Computed values

HSE06 on r2SCAN geometries gives a Ga atom (bonded to 4 O; 3.81 Å from the defect) at interstitial H (charge -1; as a hydroxyl; nearest metals Ga at 2.5 Å, Zn at 2.6 Å, Zn at 2.7 Å, In at 2.7 Å and Zn at 2.8 Å) in amorphous InGaZnO4 (cooled at 270 K/ps) (remark: such values missed their lab check; a learned potential made the glass; it may ionize in a larger cell; metals trap two of the electrons, and in HSE06 such forms are almost never as stable as charge +1; includes a lasting rearrangement of the glass) a quadrupole interaction constant C_Q of the ⁷¹Ga nucleus of 22.9 MHz.